MoTaN in No. 129 | vdW-DF2 | formation energy: -0.83 eV per atom
MoTiN₂ in No. 187 | GGA-PBEsol (remark: doubtful: it includes the strain energy of another functional's geometry) | formation energy: -1.15 eV per atom
GeSi₃ in No. 156 | MACE-MPA-0 (machine-learned potential) | volume per atom: 21.2 Å³/atom
Sn₄Pd, (110)-oriented film, t ≈ 8 Å, outermost Sn atoms replaced with Pb | GGA-PBEsol | average DOS within approximately ±0.2 eV of the Fermi level: 0.449 states/eV per atom
CuW in No. 123, neutral Cu vacancy, in the copper-rich limit, using a cell of 32 atoms | PET-MAD-S 1.6 (machine-learned potential) | defect formation energy: 2.00 eV
NiIr₂Si₆ in No. 71, (100) slab, d_slab = 5.9 Å | DFT-LDA | E_surf: 1.67 J/m2
AlCo₃Fe₂ in No. 123, (110) slab, d_slab = 8.1 Å | GGA-PBE | E_surf: 2.17 J/m2
BiSb₃Se₂S₂Te₂, ultrathin sheet | GGA-PBE | EA: 4.82 eV
PdTaNbS6 in Cm, sheet, 2 layers | PBE+D3(BJ) | average nearest-neighbour interatomic distance: 2.401 Å | thickness d from the bottommost to the topmost atom: 9.387 Å | mean spacing of neighbouring layers: 5.734 Å
BSbO₄ in No. 82, (100) slab, d_slab = 12.0 Å | GGA-PBEsol | EA: 4.31 eV
Cs₄I₃Br in No. 229, neutral O interstitial, 32-atom cell, chemical potentials of the pure elements | MACE-MPA-0+D3(BJ) (machine-learned potential) | defect formation energy: 0.08 eV
Ga6TeS2Se3, sheet | GGA-PBE (remark: doubtful: the cell and its end members may not have kept one structure) | mixing enthalpy ΔH_mix with respect to Ga₂TeSe and Ga₂SSe in the same 2D structure: -8.934 meV/atom